## MgZn2F6 (P42/mnm), (100) surface, ending in 3 F over MgZn2, from the bulk band edges
r2SCAN meta-GGA results
ionization potential (IP): 9.34 eV

## CeMg2Ni9 (R-3m), (0001) face, terminated by half a plane of Ni over Mg
r2SCAN meta-GGA results
Ni magnetic moment (topmost sites, within atomic spheres): 0.66 μB
Ce magnetic moment (topmost sites, within atomic spheres): 0.36 μB

## lanthanum disulfide (Pnma), point defect Br_S, on the 4c site with fractional coordinates (0.39, 0.25, 0.14)
HSE06 hybrid DFT results
(+1/0) donor level above the valence band: 1.29 eV
(+1/0) donor level below the conduction band: 0.02 eV

## Sr2ZnPdO5 (Cmc2_1), point defect V_Sr, Wyckoff 4a, (x, y, z) = (0, 0.1, 0), μi fixed by the compound's decomposition products
r²SCAN with HSE06 band edges results
remark: further charges may be stable
formation energy at the VBM for charge state +2: 2.10 eV
formation energy at the VBM for charge state 0: 2.41 eV
formation energy at the VBM for charge state -2: 4.28 eV

## MoO3 (Pna21), interstitial Li
r²SCAN with HSE06 band edges results
(+1/0) donor level above the valence band: 3.06 eV
(+1/0) donor level below the conduction band: 0.02 eV

## AgGeSiP3 (Cm), C on P's site, site 2a at 0.82 0 0.58
r²SCAN with HSE06 band edges results
(0/−1) acceptor level above the valence band: 0.04 eV
(0/−1) acceptor level below the conduction band: 0.27 eV

## orthorhombic copper germanate (Pmma)
r²SCAN+rVV10 results
magnetization M: 0.00 Bohr magnetons per atom

## magnesium silicon phosphide (Pna2_1), point defect Tb_Mg
r²SCAN with HSE06 band edges results
remark: 4f levels left out
(+1/0) donor level above the valence band: 2.16 eV
(+1/0) donor level below the conduction band: 0.38 eV
(0/−1) acceptor level above the valence band: 2.47 eV
(0/−1) acceptor level below the conduction band: 0.07 eV

## ordered ZnSnAs1.5P0.5 (C2), point defect V_As, at (0, 0.77, 0) on Wyckoff site 2a, growth optimized to form this defect
r²SCAN+rVV10 with HSE06 band edges results
remark: further charges may be stable
formation energy at the VBM for charge state 0: 1.48 eV
formation energy at the VBM for charge state -1: 2.17 eV

## monoclinic sodium hexafluoroscandate, point defect S_F, 4e Wyckoff site, (x, y, z) = (0.25, 0.71, 0.42)
r²SCAN with HSE06 band edges results
remark: further charges may be stable
FWHM at 300 K of the luminescence from hole capture by a centre of charge -1: 0.78 eV

## CaMg2Bi2 (P-3m1), point defect C_Bi
HSE06 hybrid DFT results
(0/−1) acceptor level above the valence band: 0.01 eV
(0/−1) acceptor level below the conduction band: 1.10 eV

## wakefieldite (yttrium orthovanadate), point defect N_O
HSE06 hybrid DFT results
PL band width W(300 K) for electron capture by the 0 state: 0.72 eV

## NaBC6H3F5 (P2_1), (001) face, terminated by F over F and C
r²SCAN+rVV10 results
shift of the outer F atoms toward the vacuum, relative to the slab midplane: 0.04 angstrom

## Ti5VC3 (C2/m), (001) face, terminated by Ti over Ti2C and V
r2SCAN meta-GGA results
E_vac − EF: 4.17 eV

## Ni4PdAlP (P4/mmm), (100) face, terminated by Ni2PdP over Ni2Al
r2SCAN meta-GGA results
E_vac − EF: 4.90 eV

## hafnium trisulfide (P2_1/m), (001) face, terminated by 2 S over Hf, from the bulk band edges
r²SCAN+rVV10 results
ionization potential (IP): 6.23 eV

## monoclinic Y2O3 (C2/m), C on O's site, site 2a at 0 0 0, in the growth that favours it most
r²SCAN with HSE06 band edges results
formation energy at the VBM for charge state +4: -6.64 eV
formation energy at the VBM for charge state +3: -4.40 eV
formation energy at the VBM for charge state +1: 0.70 eV
formation energy at the VBM for charge state 0: 3.03 eV
formation energy at the VBM for charge state -1: 5.95 eV
formation energy at the VBM for charge state -2: 9.59 eV

## LaNi2Si2 (I4/mmm), (001) surface, ending in half a plane of La over Si
r2SCAN meta-GGA results
specific surface energy: 1.51 J/m^2

## AgMg2GaTe4 (I-42m), point defect V_Te, in the growth regime where the defect forms most readily
r²SCAN+rVV10 with HSE06 band edges results
formation energy at the VBM for charge state +2: 1.17 eV
formation energy at the VBM for charge state +1: 2.27 eV
formation energy at the VBM for charge state 0: 2.57 eV

## NbCoAs (Pnma), isolated Si solute atom
r2SCAN meta-GGA results
remark: it replaces As; with a chemical potential of -1.25 eV for the replaced atom
ΔH_sol (elemental solute reference): -1.95 eV

## beta-cadmium diphosphide, point defect V_P, Wyckoff position 8b at (0.02, 0.02, 0.63), most favourable chemical potential limit for the defect
r²SCAN with HSE06 band edges results
remark: further charges may be stable
E_form (EF at midgap): 2.07 eV

## Mg3TeSe2 (Cc), point defect H_i, in the growth regime where the defect forms most readily
r²SCAN+rVV10 with HSE06 band edges results
E_form (EF at midgap): 1.88 eV

## Cr2P (P-62m), (0001) surface, ending in Cr3P2 over Cr3P and, on the other side, ending in Cr3P over Cr3P2
r2SCAN meta-GGA results
averaged surface energy E_surf: 1.63 J/m^2
isotropic part of the mean tensile surface stress: -1.1 N/m

## cobalt pyroborate (P-1), (01-1) face, terminated by O over Co
r²SCAN+U results
computed electronic band gap of the surface: 3.20 eV